| Compound | Space group | Case | Theory | Result |
|---|---|---|---|---|
| Ru5Rh3Co4 | P3m1 | - | PBEsol | a-axis length 2.649 Å; c 24.76 Å |
| Ni4AuGa3 | P4/mmm | neutral Ni-on-Ga antisite (site 2 of 3), 32-atom cell | r2SCAN | maximum host-atom displacement 0.065 Å |
| AgAuIn2Te8 | P-1 | - | optB88-vdW | density of states within about 0.4 eV of the Fermi energy 0.423 states/eV per atom |
| Nb3Mo5 | Im-3m | - | PBEsol | density of states within about 0.4 eV of the Fermi energy 0.563 states/eV per atom |